## Lu1 O6 Sb1 Sn1 in P312
DFT-HSE06 results
magnetic moment: 0.00 μB/atom

## Li1 Mg4 Sb3 in R$\bar{3}$m
DFT-r2SCAN results
magnetic moment: 0.00 μB/atom

## Br1 Cl4 Sc1 in C2/c
r2SCAN+rVV10 results
magnetic moment: 0.00 μB/atom

## grattarolaite (Fe$_{3}$O$_{3}$(PO$_{4}$)) in R3m
r2SCAN+U results
magnetic moment: 0.00 μB/atom

## Ni4 O5 Zn1 in I4/m
DFT-r2SCAN results
magnetic moment: 0.00 μB/atom

## FrLaO2 in I-42d
DFT-r2SCAN results
magnetic moment: 0.00 μB/atom

## Te (tellurium) in I4/mmm
r2SCAN+rVV10 results
magnetic moment: 0.00 μB/atom

## NaInO$_{2}$ (sodium indate) in R$\bar{3}$m
DFT-r2SCAN results
magnetic moment: 0.00 μB/atom

## F6 Hg3 Nb1 in P$\bar{3}$1m
r2SCAN+rVV10 results
magnetic moment: 0.00 μB/atom

## Pb3(AsO4)2 in R-3m
r2SCAN+rVV10 results
magnetic moment: 0.00 μB/atom

## As1 Ca1 Pd1 in Pnma
DFT-r2SCAN results
magnetic moment: 0.00 μB/atom

## Br6 Ge1 Mg1 Rb2 in P$\bar{3}$m1
r2SCAN+rVV10 results
magnetic moment: 0.00 μB/atom

## Ni1 Sc1 Si1 in Pnma
DFT-r2SCAN results
magnetic moment: 0.00 μB/atom

## Cd3 La2 O12 Sn3 in P1
DFT-r2SCAN results
magnetic moment: 0.00 μB/atom

## Ir2 Rh3 Sc1 in R$\bar{3}$m
DFT-r2SCAN results
magnetic moment: 0.00 μB/atom

## InOI (indium oxyiodide) in Pmmn
r2SCAN+rVV10 results
magnetic moment: 0.00 μB/atom

## C2 Li1 N4 Sc1 in C2/m
r2SCAN+D4 results
magnetic moment: 0.00 μB/atom

## B1 N1 Zr2 in R$\bar{3}$m
r2SCAN+rVV10 results
magnetic moment: 0.00 μB/atom

## tungsten aluminum boride MAB phase
DFT-r2SCAN results
magnetic moment: 0.00 μB/atom

## Cs1 Hf1 Li1 Te3 in Cmcm
DFT-r2SCAN results
magnetic moment: 0.00 μB/atom

## Ba3 Ga4 Mg4 in I4/mmm
DFT-r2SCAN results
magnetic moment: 0.00 μB/atom

## Hg$_{2}$MoO$_{4}$·H$_{2}$O in P1
r2SCAN+rVV10 results
magnetic moment: 0.00 μB/atom

## Na1 O5 P1 Sn1 in C2/c
DFT (LDA) results
magnetic moment: 0.00 μB/atom

## Hg1 K2 O2 in I4/mmm
DFT-r2SCAN results
magnetic moment: 0.00 μB/atom